When the reaction BHBr2* → BHBr* + Br* on Mo(111) is calculated with RPBE//rev-vdW-DF2 (remark: a reactant or product has no intact minimum; further bonds break past the saddle), the barrier height from the adsorbed reactant to the transition state is 0.08 eV and the energy of the activated complex relative to the reactant in the gas phase is -1.89 eV.
When SiClI2(a) → SiClI(a) + I(a) on CoSi(100)-Co/Si is calculated with rev-vdW-DF2 (remark: this method missed its lab check), the barrier height from the adsorbed reactant to the transition state is 0.19 eV.
When CH2C(a) → CH2(a) + C(a), NiSi(111), Ni/Si termination is calculated with rev-vdW-DF2 (remark: this method missed its lab check; the saddle has no imaginary mode on a rigid slab), the barrier height from the adsorbed reactant to the transition state is 2.24 eV.
When dissociation of adsorbed Ru(CH2CHCHCH2) into Ru* and CH2CHCHCH2* on Ru(0001) is calculated with rev-vdW-DF2 (remark: this method missed its lab check), the barrier height from the adsorbed reactant to the transition state is 0.42 eV.
We ran r²SCAN+rVV10//rev-vdW-DF2 on the reaction Al(acac)(CH3)* → Al(CH3)* + acac* on Al-terminated θ-CuAl2(001) (acac: acetylacetonate) (remark: the same calculation in rev-vdW-DF2 missed its lab check; the surface itself rearranges) and found that its barrier height from the adsorbed reactant to the transition state is 1.28 eV.
When the reaction Al(CH3CH(CH2)CH3)2(EtCp)* → Al(CH3CH(CH2)CH3)(EtCp)* + CH3CH(CH2)CH3* on Al/Ni-terminated NiAl(110) is calculated with optB88-vdW//rev-vdW-DF2 (remark: the same calculation in rev-vdW-DF2 missed its lab check), the barrier height from the adsorbed reactant to the transition state is 0.19 eV and the energy of the activated complex relative to the reactant in the gas phase is -1.21 eV.
When the reaction N2* → 2 N* on Al-terminated Al3Ti(110) is calculated with rev-vdW-DF2 (remark: this method missed its lab check), the barrier height from the adsorbed reactant to the transition state is 0.30 eV and the energy of the activated complex relative to the reactant in the gas phase is -0.43 eV.
We ran rev-vdW-DF2 on the reaction SiClF* → SiCl* + F* on Si/Ti-terminated C54-TiSi2(131) (axes a < b < c) (remark: this method missed its lab check) and found that its barrier height from the adsorbed reactant to the transition state is 0.17 eV.
When the reaction Al(N(CH3)2)2(CH3O)* → Al(N(CH3)2)2* + CH3O* on Al-terminated Al3Ta(110) is calculated with RPBE//rev-vdW-DF2, the barrier height from the adsorbed reactant to the transition state is 0.62 eV and the energy of the activated complex relative to the reactant in the gas phase is -1.09 eV.
When the decomposition of the NbI adsorbate to Nb and I adatoms on silicon-terminated NbSi2(10-12) is calculated with RPBE//rev-vdW-DF2, the barrier height from the adsorbed reactant to the transition state is 0.96 eV.
When Zn–acac bond cleavage (Zn(acac)* → Zn* + acac*) on the Ni(111) facet (acac: acetylacetonate) is calculated with r²SCAN+rVV10//rev-vdW-DF2 (remark: the same calculation in rev-vdW-DF2 missed its lab check), the barrier height from the adsorbed reactant to the transition state is 0.36 eV.
We ran rev-vdW-DF2 on the surface reaction Ta(CH3)Cl* → TaCl* + CH3* on the N termination of ε-phase TaN(10-11) (remark: this method missed its lab check) and found that its barrier height from the adsorbed reactant to the transition state is 0.63 eV.
We ran rev-vdW-DF2 on the reaction Zn(C2H5)Cl* → Zn(C2H5)* + Cl* on Ir(111) (remark: this method missed its lab check; a bond is so stretched that an adsorbate may be little more than its pieces) and found that its barrier height from the adsorbed reactant to the transition state is 0.04 eV.
We ran r²SCAN+rVV10//rev-vdW-DF2 on the reaction CH3CH2C(O)CHCHC* → CH3CHC(O)CHCHC* + H* on Rh(211) (remark: the same calculation in rev-vdW-DF2 missed its lab check; the slab's lower magnetic state isn't used) and found that its barrier height from the adsorbed reactant to the transition state is 0.42 eV.
We ran RPBE//rev-vdW-DF2 on the reaction WO2F* → WOF* + O* on Si-terminated tetragonal WSi2(112) (remark: the saddle has no imaginary mode on a rigid slab; the surface itself rearranges; the barrier may be too low, as DFT didn't follow the whole path) and found that its barrier height from the adsorbed reactant to the transition state is 1.24 eV.
We ran r²SCAN+rVV10//rev-vdW-DF2 on *CH2C(N)CHO → *CH2C(N)CO + *H over Cu(111) (remark: the same calculation in rev-vdW-DF2 missed its lab check) and found that its barrier height from the adsorbed reactant to the transition state is 1.13 eV.